{"formula": "OH-terminated SiO2(101) (α-cristobalite, single silanols, 4.9 OH nm⁻²)", "case": "etch step (*NH)2(*O)SiF + HF(g) → (*NH)2SiF2 + *OH (HF breaking the Si-O back bond; NH in place of two of the site's O neighbours), 1.63 nm² cell", "xc": "HSE06-D3(BJ)//r2SCAN+rVV10 with a ωB97M-V cluster correction", "remark": "r2SCAN+rVV10 missed its lab check on barriers", "activation barrier (from the adsorbed state) [eV]": 1.83, "transition-state energy (relative to the separated reactants) [eV]": 1.20, "reverse barrier [eV]": 1.28}
{"formula": "Si(100)-(2×1):H with one H on each dimer atom", "case": "etch step (*Si)Si(OH)3 + H2O(g) + NH3(g) → *SiH + NH3(g) + Si(OH)4(g) (H2O breaking the last Si-Si back bond, with NH3 as the proton's relay; once the site has reacted with 2 H2O), 1.18 nm² cell", "xc": "ωB97M-V//r2SCAN+rVV10", "remark": "r2SCAN+rVV10 missed its lab check on barriers", "activation barrier (from the adsorbed state) [eV]": 0.63, "transition-state energy (relative to the separated reactants) [eV]": -0.29, "reverse barrier (from the adsorbed products) [eV]": 1.51, "overall barrier (largest rise from any state to a later one, desorption included) [eV]": 0.71}
{"formula": "otherwise hydrogen-terminated Si(001) 2x1 surface", "case": "reaction SnH3* + H* → SnH2* + H2(g) (elimination from an adsorbed fragment; the group's H leaves with the other site's H) at neighbouring atoms of two dimers in one row (Ge-SnH3 and Ge-H), 2.36 nm² cell", "xc": "RPBE//r2SCAN+rVV10", "remark": "not checked against measurements; a spin crossing wasn't calculated", "activation barrier [eV]": 1.56, "overall barrier (largest rise from any state to a later one, desorption included) [eV]": 1.56}